Calculated properties

| crystal | symmetry | system | functional | remark | result | measured |
|---|---|---|---|---|---|---|
| W₅Si₃ | C2/c | hafnium atom occupying a tungsten lattice site (15-fold site), on 1 of 20 sublattice sites | r2SCAN meta-GGA | - | density of states within about 0.4 eV of the Fermi level 0.483 states/eV per atom | - |
| CrCo₂ | Cmcm | (001)-oriented surface, 9.8 Å slab | DFT (PBEsol) | doubtful | mean distance to the nearest neighbour 2.373 Å; distance between the film's outermost nuclei 7.832 Å; shortest distance between two atoms 2.332 Å | - |
| HfZrAg | I4mm | titanium atom occupying a zirconium lattice site, on 1 of 9 sublattice sites | DFT (PBEsol) | - | substitution energy 0.3 eV | - |
| NdO₂ | C2/m | (010)-oriented surface, 6.0 Å slab | DFT (PBEsol) | - | mean distance to the nearest neighbour 2.029 Å; distance between the film's outermost nuclei 3.827 Å; shortest distance between two atoms 1.454 Å | - |
| Sr₂MgIn₃Al₄ | P-4m2 | tin atom occupying an aluminum lattice site (site 1 of 3), on 1 of 16 sublattice sites | r2SCAN meta-GGA | - | density of states within about 0.4 eV of the Fermi level 0.253 states/eV per atom | - |
| open-framework Si (Si24) | - | substitutional beryllium dopant (site 3 of 3), on 1 of 36 sublattice sites | PBEsol+SOC | - | computed gap between filled and empty levels 0.000 eV | - |
| Cr₃Rh₇ | C2/m | - | r2SCAN meta-GGA | not the ground state; doubtful: it includes the strain energy of another functional's geometry | formation energy -0.1 eV per atom | - |
| Cu₂GeSe₃ | P31m | neutral copper-site vacancy (site 2 of 2), 36-atom host supercell | DFT (PBEsol) | - | density of states within about 0.4 eV of the Fermi level 0.437 states/eV per atom | - |
| 6H-SiC | P6₃mc | tellurium atom occupying a silicon lattice site (site 1 of 3), on 1 of 24 sublattice sites | PET-OMat-S (machine-learned potential) | - | substitution energy 5.8 eV | - |
| Pd2Au6Al | C2/m | (100) surface, 7.0 Å film | r2SCAN meta-GGA | - | density of states within about 0.2 eV of the Fermi level 0.309 states/eV per atom | - |
| Nb₅Sn | Cmmm | (100)-oriented surface, 6.9 Å slab | r2SCAN meta-GGA | - | surface energy 2.1 J/m² | - |
| Ru₃Co₂RhAl₆ | Cmmm | - | DFT (PBEsol) | doubtful: it relaxed to a cell whose proportions differ from the given one's by over 8% | longitudinal speed of sound in a polycrystal 6.951 km/s; transverse speed of sound in a polycrystal 3.956 km/s; elastic Debye temperature 562.6 K | - |
| AuTlS2 | P4/mbm | Ga substituting for Tl, 1 in 8 | SCAN+rVV10 | doubtful: it includes the strain energy of another functional's geometry | substitution energy 0.9 eV | - |
| IrO2 | Pa-3 | - | HSEsol | - | density of states within about 0.4 eV of the Fermi level 0.516 states/eV per atom | - |
| Ca2SnO4 | Pbam | Mg substituting for Ca, 1 in 8 | DFT (PBEsol) | - | computed widest gap near the Fermi level 2.846 eV; computed gap between filled and empty levels 2.846 eV | undoped Ca2SnO4 (Pbam): band gap 5.05 eV |
| Tl₂InBiBr₆ | R3 | neutral bromine self-interstitial, 30-atom supercell, referenced to the pure elements | WC | doubtful: it includes the strain energy of another functional's geometry | formation energy -0.6 eV | - |
| Ca₂MgRh₃ | - | slab model of the (10-10) surface, approximately 10 Å thick, indexed in the unit cell of the ordered structure | DFT (PBEsol) | - | lattice constant a 5.468 Å; lattice constant b 8.412 Å; mean distance to the nearest neighbour 2.714 Å; height between the outermost atoms 8.040 Å | - |
| Ti3MoCo2Cu2 | P4mm | neutral Co vacancy, 32-atom cell | DFT (PBEsol) | - | largest shift of a host atom 0.089 Å | - |
| TaRu₅ | P-62m | (10-10)-oriented surface, 16.4 Å slab | MACE-MPA-0 (machine-learned potential) | - | surface energy 2.8 J/m² | - |
| NbVO5 | P21/m | (010) surface, 3.7 Å film | DFT (PBEsol) | - | ionization energy 7.0 eV | - |
| Sr3SeTeS | C2/m | - | HSE06 hybrid DFT | - | volume 32 Å³ per atom | - |
| La₂PdGa | P4/mmm | (110)-oriented surface, 7.7 Å slab | PET-OMat-S (machine-learned potential) | - | surface energy 0.7 J/m² | - |
| YIrBi | P-62m | - | PET-OMat-S (machine-learned potential) | without LO-TO splitting | highest zone-center phonon 163 cm⁻¹ | - |
| TaNb4Mn5 | P4/mmm | (110) surface, 8.6 Å film | HSE06 hybrid DFT | - | computed band gap 0.0 eV | - |